FeCoPt2 [P4/mmm], neutral Co vacancy, Co-rich by r2SCAN → formation energy 1.33 eV
Zr2MnIr3 [R-3m], neutral Ir vacancy, Ir-rich by r2SCAN → formation energy 2.86 eV
Sc6Bi5Te (scandium bismuth telluride) [C2/m, #12], neutral vacancy on the Te sublattice, Te-rich limit by r2SCAN+rVV10 → formation energy 4.23 eV
BiSc4Te3 [I4/mmm], neutral Te vacancy, Te-rich by r2SCAN+rVV10 → formation energy 2.97 eV
AgGaTeSe [I212121, #24], neutral vacancy on the Ag sublattice, Ag-rich limit by r2SCAN+rVV10 → formation energy 0.47 eV
Rb2Pd3PtO6 (rubidium palladium platinum oxide) [R-3m, #166], neutral vacancy on the O sublattice, O-rich limit by r2SCAN → formation energy 2.51 eV
AuInSe2 (gold indium selenide) [I-42m, #121], neutral vacancy on the In sublattice, In-rich limit by r2SCAN+rVV10 → formation energy 3.97 eV
wadeite-type Rb2TiSi3O9, neutral vacancy on the O sublattice, O-rich limit by r2SCAN → formation energy 5.79 eV
FeAlO(PO4) [P21/c], neutral O vacancy, O-rich by r2SCAN+U → formation energy 5.09 eV
intermetallic Sc3Ni6Sn5 [Immm, #71], neutral vacancy on the Ni sublattice, Ni-rich limit by r2SCAN → formation energy 0.65 eV
Ag3TaS4 (silver tantalum sulfide) [P-43m, #215], neutral vacancy on the Ta sublattice, Ta-rich limit by r2SCAN → formation energy 6.25 eV
intermetallic BaAg5Al7 [Imm2, #44], neutral vacancy on the Al sublattice, Al-rich limit by r2SCAN → formation energy 0.78 eV
LiAuS [Fddd], neutral S vacancy, S-rich by r2SCAN → formation energy 2.19 eV
LiBaN [Pnma], neutral N vacancy, N-rich by r2SCAN → formation energy 2.38 eV
NaPt4S8 [R-3m], neutral Pt vacancy, Pt-rich by r2SCAN → formation energy 0.88 eV
MgHg2CdS4 (magnesium mercury cadmium sulfide) [I-42m, #121], neutral vacancy on the Cd sublattice, Cd-rich limit by r2SCAN+rVV10 → formation energy 3.67 eV
TlNdTe2 [R-3m], neutral Tl vacancy, Tl-rich by r2SCAN+rVV10 → formation energy 0.79 eV
Cd3ZnTe4 [R3m], neutral Te vacancy, Te-rich by r2SCAN+rVV10 → formation energy 2.53 eV
HgCdTe2 (mercury cadmium telluride) [I-42d, #122], neutral vacancy on the Hg sublattice, Hg-rich limit by r2SCAN+rVV10 → formation energy 1.49 eV
chalcopyrite silver indium telluride, neutral vacancy on the Te sublattice, Te-rich limit by r2SCAN+rVV10 → formation energy 2.15 eV
KBiO2 (potassium bismuth oxide) [C2/c, #15], neutral vacancy on the O sublattice, O-rich limit by r2SCAN → formation energy 3.45 eV
Cd3TeS2 [Fdd2, #43], neutral vacancy on the Cd sublattice, Cd-rich limit by r2SCAN+rVV10 → formation energy 2.98 eV
ZnGaAlO4 (zinc gallium aluminum oxide) [Imma, #74], neutral vacancy on the O sublattice, O-rich limit by HSE06 → formation energy 5.30 eV
intermetallic Sc2PdGa8 [P4/mmm, #123], neutral vacancy on the Sc sublattice, Sc-rich limit by r2SCAN → formation energy 2.07 eV